Calculated properties

The (010) surface of Zr2PtGe [P21/m] (5.9 Å film) was studied in DFT-PBEsol, where its workfunction equals 3.75 eV. Within DFT-PBEsol, the (010) surface plane of NbVMo2B4 (niobium vanadium molybdenum boride) [#38] (7.9 Å thick) is found to have a workfunction of 4.31 eV. Within DFT (r2SCAN), the (11-20) surface of IrAg2CuAl4 [P3m1] (4.2 Å film) is found to have a workfunction of 4.51 eV. Within DFT (r2SCAN), the (100) surface plane of Y2Mo2Ge2C [#12] (9.2 Å thick) is found to have a workfunction of 3.47 eV. Within HISS, the (110) surface of Y5CuGa4 [P4/mmm] (7.4 Å film) is found to have a workfunction of 3.61 eV. The (11-20) surface plane of TiNbMo2N4 (titanium niobium molybdenum nitride) [#187] (7.1 Å thick) was studied in r2SCAN+SOC, where its workfunction equals 3.77 eV. The (100) surface plane of WCrB (tungsten chromium boride) [#71] (9.1 Å thick) was studied in HISS, where its workfunction equals 4.37 eV. A sheet of Sb3Se4 was studied in DFT (LDA) (remark: doubtful), where its workfunction equals 4.84 eV. The (001) surface plane of A15 Cr (6.2 Å thick) was studied in hybrid DFT (HSE06), where its workfunction equals 4.94 eV. Measurements on Cr (Im-3m) find a work function of 4.51 eV (mean of literature values). A sheet of NbSn2PtS8 [P2/m] (1 layer) was studied in r2SCAN+D3(BJ)+SOC (remark: doubtful), where its workfunction equals 5.69 eV. The (100) surface plane of zircon-type PrCrO4 (7.2 Å thick) was studied in DFT (r2SCAN), where its workfunction equals 4.97 eV. The (11-20) surface plane of intermetallic Ba2RhNi2 [#166] (8.5 Å thick) was studied in DFT-PBEsol, where its workfunction equals 2.56 eV.